Simulation summary

AgCdLaP2 (space group P3m1, trigonal) was studied in PBEsol, where its directional harmonic mean hole mass ⟨1/m_h*⟩⁻¹ equals 0.243 m0, its polycrystalline shear modulus in the Voigt-Reuss-Hill approximation equals 38.81 GPa, its VRH Young's modulus equals 100.7 GPa, its C11 equals 154.0 GPa and its C12 equals 50.06 GPa.
Within PBEsol, Ge3HfMg2O10 (space group Cm, monoclinic) is found to have a directional harmonic mean hole mass ⟨1/m_h*⟩⁻¹ of 2.432 m0, a polycrystalline shear modulus in the Voigt-Reuss-Hill approximation of 72.20 GPa, a VRH Young's modulus of 188.7 GPa, a highest phonon frequency at q = 0 for the cell used in the calculation of 800.6 cm⁻¹, an energy relative to the composition-weighted average of MgGe2O5 and MgHf2O5 in their Cmcm forms of 27.81 meV atom⁻¹ and a ν_VRH of 0.307.
Na2S2ScSe2Y (space group P2/m, monoclinic) was studied in PBEsol, where its directional harmonic mean hole mass ⟨1/m_h*⟩⁻¹ equals 0.436 m0, its polycrystalline shear modulus in the Voigt-Reuss-Hill approximation equals 30.52 GPa, its VRH Young's modulus equals 75.26 GPa, its highest phonon frequency at q = 0 for the cell used in the calculation equals 281.2 cm⁻¹, its energy relative to the composition-weighted average of Na2YScSe4 and Na2YScS4 in their P2/m forms equals 4.401 meV atom⁻¹ and its ν_VRH equals 0.233.
F2NbS2 (space group P-1, triclinic) was studied in TASK (remark: doubtful), where its directional harmonic mean hole mass ⟨1/m_h*⟩⁻¹ equals 4.231 m0.
AlAs4BGaIn (space group Pm, monoclinic) was studied in PBEsol (remark: doubtful: the gap is so narrow that the bands may be inverted), where its directional harmonic mean hole mass ⟨1/m_h*⟩⁻¹ equals 0.092 m0.
AlBa2O6Ta (space group Fm-3m, cubic) was studied in TASK (remark: doubtful), where its directional harmonic mean hole mass ⟨1/m_h*⟩⁻¹ equals 1.387 m0.
Within WC, Ca4F4SeTe (space group Cmmm, orthorhombic) is found to have a directional harmonic mean hole mass ⟨1/m_h*⟩⁻¹ of 0.592 m0.
BaHfO6Pb2 (space group P4mm, tetragonal) was studied in PBEsol (remark: doubtful: two programs disagree under PBEsol), where its directional harmonic mean hole mass ⟨1/m_h*⟩⁻¹ equals 1.052 m0.
Within r²SCAN+D3(BJ), RbCsHgTe (space group F-43m) is found to have a directional harmonic mean hole mass ⟨1/m_h*⟩⁻¹ of 0.910 m0.
Cu3ORbSe (space group P3m1, trigonal) was studied in PBEsol, where its directional harmonic mean hole mass ⟨1/m_h*⟩⁻¹ equals 0.711 m0, its polycrystalline shear modulus in the Voigt-Reuss-Hill approximation equals 7.81 GPa, its VRH Young's modulus equals 20.70 GPa, its C11 equals 38.06 GPa and its C12 equals 21.35 GPa.
Li3Lu2ScSe6 (space group P-31m, trigonal) was studied in TASK, where its directional harmonic mean hole mass ⟨1/m_h*⟩⁻¹ equals 0.438 m0.
Within PBEsol, Ca2PbSeSrTe3 (space group Pm, monoclinic) is found to have a directional harmonic mean hole mass ⟨1/m_h*⟩⁻¹ of 0.520 m0, a polycrystalline shear modulus in the Voigt-Reuss-Hill approximation of 23.96 GPa, a VRH Young's modulus of 60.26 GPa, a highest phonon frequency at q = 0 for the cell used in the calculation of 206.0 cm⁻¹, an energy relative to the composition-weighted average of SrCa2PbTe4 and SrCa2PbSe4 in their P2/m forms of 19.02 meV atom⁻¹ and a ν_VRH of 0.258.
F6NiW (space group R-3, rhombohedral) was studied in r²SCAN (remark: doubtful), where its directional harmonic mean hole mass ⟨1/m_h*⟩⁻¹ equals 2.870 m0.
GeN2Zn (space group R-3m, rhombohedral) was studied in MGGAC, where its directional harmonic mean hole mass ⟨1/m_h*⟩⁻¹ equals 0.637 m0.
Within mBJ, InN2Sc (space group Cm, monoclinic) (remark: doubtful) is found to have a directional harmonic mean hole mass ⟨1/m_h*⟩⁻¹ of 2.056 m0.
F8LaLi5 (space group I-4m2, tetragonal) was studied in PBEsol (remark: doubtful), where its directional harmonic mean hole mass ⟨1/m_h*⟩⁻¹ equals 3.861 m0.
Cu3NbSeTe3 (space group R3m, rhombohedral) was studied in MS2, where its directional harmonic mean hole mass ⟨1/m_h*⟩⁻¹ equals 0.371 m0.
Within PBEsol, GePSbZn (space group Cc, monoclinic) is found to have a directional harmonic mean hole mass ⟨1/m_h*⟩⁻¹ of 0.096 m0, a polycrystalline shear modulus in the Voigt-Reuss-Hill approximation of 38.06 GPa, a VRH Young's modulus of 95.66 GPa, a highest phonon frequency at q = 0 for the cell used in the calculation of 353.9 cm⁻¹, a ν_VRH of 0.257 and a polycrystalline longitudinal sound velocity of 4.756 km s⁻¹.
Within r²SCAN, MgSe4Zn3 (space group Pmm2, orthorhombic) is found to have a directional harmonic mean hole mass ⟨1/m_h*⟩⁻¹ of 0.342 m0.
Within LDA, Cs3Li2P2Rb (space group Pm, monoclinic) (remark: doubtful) is found to have a directional harmonic mean hole mass ⟨1/m_h*⟩⁻¹ of 1.318 m0.
CaO8PdV2 (space group P-3, trigonal) was studied in r²SCAN+D3(BJ)-ATM (remark: doubtful), where its directional harmonic mean hole mass ⟨1/m_h*⟩⁻¹ equals 4.867 m0.
Within r²SCAN+D3(BJ), HfS3SeZr (space group Pm, monoclinic) is found to have a directional harmonic mean hole mass ⟨1/m_h*⟩⁻¹ of 0.758 m0.
Within PBEsol, Cd6SSe3Te2 (space group C2, monoclinic) is found to have a directional harmonic mean hole mass ⟨1/m_h*⟩⁻¹ of 0.135 m0, a polycrystalline shear modulus in the Voigt-Reuss-Hill approximation of 15.01 GPa, a VRH Young's modulus of 40.87 GPa, a highest phonon frequency at q = 0 for the cell used in the calculation of 252.8 cm⁻¹, an energy relative to the composition-weighted average of Cd3Se2Te and Cd3S2Te in their I-4m2 forms of 1.023 meV atom⁻¹ and a ν_VRH of 0.362.
Cd5S4Te2Zn (space group P1, triclinic) was studied in PBEsol (remark: doubtful), where its directional harmonic mean hole mass ⟨1/m_h*⟩⁻¹ equals 0.197 m0.